DFT results

1. Ga4Al3InAs6Sb2 (space group No. 8), under uniaxial strain of +2.4% in the [100] direction, other dimensions fixed: hybrid DFT (HSE06) electron effective mass m* 0.08 m₀
2. Sr2BiTaO6 (space group No. 225): DFT (r2SCAN) electron effective mass m* 0.63 m₀
3. AlSiO3 (space group P-31m), +1.5% biaxial strain in the (0001) plane, other dimensions held: hybrid DFT (HSE06) electron effective mass m* 1.03 m₀
4. GeZr3SnO10 (space group No. 160): DFT (PBEsol) electron effective mass m* 0.81 m₀
5. C4H5N3Se5 (space group No. 2): HLE16 (remark: doubtful) electron effective mass m* 2.77 m₀
6. C7H8P2O2 (space group No. 2): rVV10 (remark: doubtful) electron effective mass m* 1.07 m₀
7. Ba2OTe (space group No. 129), (001) in-plane biaxial strain of -1%: DFT (r2SCAN) electron effective mass m* 0.38 m₀
8. UCaO4 (space group R-3m): revTPSS (remark: doubtful) electron effective mass m* 3.55 m₀
9. vacancy-ordered double perovskite Cs2PtCl6: hybrid DFT (HSE06) electron effective mass m* 0.80 m₀
10. Ag2HfWO6 (space group No. 225): mBJ (remark: doubtful) electron effective mass m* 0.61 m₀
11. C6H8N2O2S (space group No. 14): HISS (remark: doubtful) electron effective mass m* 1.74 m₀
12. WMo3S6Se2 (space group No. 44), shear strain of +1.8% between the [001] and [100] directions: rev-vdW-DF2 (remark: doubtful) electron effective mass m* 0.67 m₀
13. BeCdSi2As4 (space group No. 82): DFT (PBEsol) (remark: doubtful) electron effective mass m* 0.24 m₀
14. C22H12N2O2S (space group No. 2): HSE06+D3(BJ) (remark: doubtful) electron effective mass m* 5.26 m₀
15. Ag2SiS3 (space group No. 14): DFT (r2SCAN) electron effective mass m* 0.27 m₀
16. In3Ga5Se5S3 (space group P3m1), +1.5% biaxial strain in the (0001) plane: r²SCAN+D3(BJ) electron effective mass m* 0.15 m₀